Computed values

## SrBi$_2$Ga$_2$O$_7$ in #155
DFT-r2SCAN results
remark: without LO-TO splitting
highest phonon wavenumber at q = 0 (without LO–TO splitting): 832 cm⁻¹

## NiPtF$_6$ in #148
PBEsol+DMFT results
maximum PM-phase persistent d-shell moment: 1.908 μB
largest equal-time local magnetic moment of any d shell: 1.935 μB

## RbBe2BO3F2 in R32
DFT-r2SCAN results
low-frequency dielectric constant: 5

## ZrAgGa in #38
DFT-PBEsol results
mean atomic volume: 18 A^3/atom